Within v2-sregTM, a (0 0 1)-oriented surface of vanadium niobium oxide VNbO4 [P2/c] (5.0 Å film) is found to have an electron affinity of 4.47 eV.

A (1 0 0)-oriented surface of calcium magnesium germanide CaMgGe [Pnma] (11.1 Å film) was studied in HSE06, where its electron affinity equals 1.77 eV.

The (010) surface of GeSi2O6 [C2/c] (11.1 Å film) was studied in PBEsol, where its electron affinity equals 3.41 eV.

The (010) surface of Ag2CdSiSSe3 [Cm] (8.2 Å film) was studied in r²SCAN, where its electron affinity equals 4.36 eV.

Within HISS, a (0 1 0)-oriented surface of Ga2AlB2P5 [Cm] (7.1 Å film) is found to have an electron affinity of 4.23 eV.

Within HSE06, a (1 0 0)-oriented surface of silver zinc gallium sulfide AgZn2GaS4 [I-42m] (5.5 Å film) is found to have an electron affinity of 4.07 eV.

Within HSE06, a (11-20)-oriented surface of ordered Cd0.4Zn0.6Se [R3m] (8.2 Å film) is found to have an electron affinity of 3.77 eV.

A 2D slab of ordered SnSe1.5Te0.5 [Pm] (1 layer) was studied in optB88-vdW (remark: doubtful), where its electron affinity equals 5.63 eV.